{"compound": "non-crystalline InGaZnO4 with an adsorbate-free surface", "system": "reaction H2 → H* + H* (dissociative adsorption), 1.16 nm² surface cell", "method": "transition-state theory on rev-vdW-DF2//r2SCAN+rVV10", "remark": "r2SCAN+rVV10 missed its lab check on barriers; one patch of a glass that a learned potential made", "log_10 r for barrier crossing from the gas phase (r in s⁻¹ per unoccupied site, p = 1 Torr, T = 100 °C)": 2.7, "log_10 r for barrier crossing from the gas phase (r in s⁻¹ per unoccupied site, p = 1 Torr, T = 200 °C)": 2.9, "log_10 r for barrier crossing from the gas phase (r in s⁻¹ per unoccupied site, p = 1 Torr, T = 300 °C)": 3.0, "log_10 r for barrier crossing from the gas phase (r in s⁻¹ per unoccupied site, p = 1 Torr, T = 400 °C)": 3.1}
{"compound": "amorphous SiO2 with 4.1 OH groups per square nanometer", "system": "reaction O-H* + (O)2AlEt* → (O)3Al* + C2H6 (later ligand exchange; following O-H* + AlEt3 → O-AlEt2* + C2H6 and then O-H* + O-AlEt2* → (O)2AlEt* + C2H6; the grafted Al is bonded to two O of the surface), surface cell area 1.45 nm²", "method": "transition-state theory on rev-vdW-DF2//r2SCAN+rVV10", "remark": "r2SCAN+rVV10 missed its lab check on barriers; may be largely strain; one patch of a glass that a learned potential made", "decadic logarithm of the kinetic constant for passing over the barrier, k in s⁻¹, at 100 °C": -4.8, "decadic logarithm of the kinetic constant for passing over the barrier, k in s⁻¹, at 200 °C": -1.2, "decadic logarithm of the kinetic constant for passing over the barrier, k in s⁻¹, at 300 °C": 1.2, "decadic logarithm of the kinetic constant for passing over the barrier, k in s⁻¹, at 400 °C": 2.9}
{"compound": "reaction CH3CHC(O)CHCCHCHCH* + O* → CH3CHC(O)CHCCHCHC* + OH* on the Ru(0001) surface", "method": "harmonic transition-state theory on rev-vdW-DF2", "remark": "this method missed its lab check on barriers", "log10 of the forward reaction rate per site in s⁻¹ at unit coverages and 200 °C": -1.0, "log10 of the forward reaction rate per site in s⁻¹ at unit coverages and 300 °C": 1.5, "log10 of the forward reaction rate per site in s⁻¹ at unit coverages and 400 °C": 3.3, "log10 kb (s⁻¹ per site, unit coverages) at 300 °C": 4.6}
{"compound": "amorphous HfO2 surface bearing 6.7 OH groups per nm²", "system": "reaction Ti(NMe2)4 → Ti(NMe2)3* + NMe2* (Ti(NMe2)4 = tetrakis(dimethylamido)titanium), 1.19 nm² surface unit cell", "method": "ωB97M-V//r2SCAN+rVV10", "remark": "not checked against measurements; one patch of a glass that a learned potential made", "energy of the adsorbed products relative to the separated reactants [eV]": -0.80}
{"compound": "otherwise H-terminated Si(001)-2×1", "system": "band of the symmetric Si-H stretch of SiH3 bonded to Ge (one mode per cell) at the reacting site after the step SiH3CH3(g) → SiH3* + CH3* (at the two atoms of one dimer (bare Ge and bare Ge)), 2.4 nm² supercell", "method": "DFT-PBEsol", "remark": "the product may have lower forms", "harmonic wavenumber [cm^-1]": 2129}